Task: estimate the TASK result for interstitial H atom in the vicinity of the a-La2O3/a-HfO2 interface (6.3 Å from interface 2 in a-La2O3, bonded to 1 O for q = +1 and to 4 La for q = -1) (remark: one site in one model; shallow levels aren't counted; its depth differs with its charge).
Answer: energetically favored charge state with the Fermi level at the top of the valence band of amorphous La2O3 1 e and thermodynamically stable charge state for EF at the a-La2O3 CBM -1 e